First-principles data

cubic Pt7Ni [Fm-3m, No. 225], uniaxially strained by -3% along [111], zero transverse strain by DFT (r2SCAN) (remark: doubtful) → E_strain 17.91 meV/atom, uniaxial stress (+ tensile, − compressive) -13.16 GPa
monoclinic Cd2Hg3S2Se3 [Cm, No. 8], (100) plane strained biaxially by -1.2% by DFT (r2SCAN) → E_strain 1.849 meV/atom, average in-plane normal stress (+ tensile, − compressive) -0.820 GPa
monoclinic Pd2AlSn [P2_1/c, No. 14], uniaxial [001] strain of -2.4% by r2SCAN+D3(BJ)-ATM (remark: doubtful) → E_strain 3.400 meV/atom
monoclinic Zr2TiPtS8 [P2/m, No. 10], uniaxial [010] strain of +1.2% by SevenNet-l3i5+D3(BJ) (machine-learned potential) → E_strain 1.036 meV/atom, uniaxial stress (+ tensile, − compressive) 1.409 GPa